DFT results

rhombohedral Ti6WO12 (titanium tungsten oxide) [R-3], (10-11) face, 11.3 Å thick layer by r2SCAN+D3(BJ) -> work function 4.43 eV
SrCu12 [C2/m], neutral Cu vacancy (10-fold site), 26-atom cell by r²SCAN -> density of states within about 0.4 eV of the Fermi level 0.315 states/eV per atom
tetragonal intermetallic Zr2Pd9Cu [P4/mmm], point defect Y_Zr, on 1 of 4 sublattice sites by PET-OMat-S (machine-learned potential) -> substitution energy 0.12 eV
Hf4ZrTiN2 [C2/m] by PBEsol+DMFT -> largest lasting moment of a d shell in the paramagnet 0.136 μB, largest instantaneous moment of a d shell 1.542 μB, mass enhancement of the quasiparticles 1.061
monoclinic Sc6Zn6Sn2Si (scandium zinc tin silicide) [C2/m] by vdW-DF2 -> density of states within about 0.4 eV of the Fermi level 0.744 states/eV per atom
Ba6Sn3Al2In [Cm] by r²SCAN -> density of states within about 0.4 eV of the Fermi level 0.614 states/eV per atom, energy of mixing from Ba2SnAl and Ba2SnIn in the R3m structure 0.613 meV/atom
rhombohedral SrAl2As2 (strontium aluminum arsenide) [R-3m], point defect Ge_Al, on 1 of 14 sublattice sites by GGA-PBEsol -> calculated gap between filled and empty levels 0.000 eV
orthorhombic LiO (lithium oxide) [Pnma], (001) face, 15.4 Å thick layer by r²SCAN -> surface energy 1.04 J/m²
rhombohedral LaYS2 (lanthanum yttrium sulfide) [R-3m], (11-20) face, 5.9 Å thick layer by MS-PBEl -> density of states within about 0.2 eV of the Fermi level 0.497 states/eV per atom
PtTa2S6 [C2/m], As substituting for S (site 1 of 3), 1 in 18 by HSE06+D3(BJ) -> density of states within about 0.4 eV of the Fermi level 0.088 states/eV per atom
AgZnGa [P3m1], Ge substituting for Ga, 1 in 9 by HSE (remark: doubtful) -> substitution energy 0.48 eV
rhombohedral Ca2Pd3Si (calcium palladium silicide) [R-3m], neutral point defect Ca_Pd, 24-site supercell, all Δμ = 0 relative to the elemental phases by PET-OMAD-S (machine-learned potential) -> defect formation energy 2.52 eV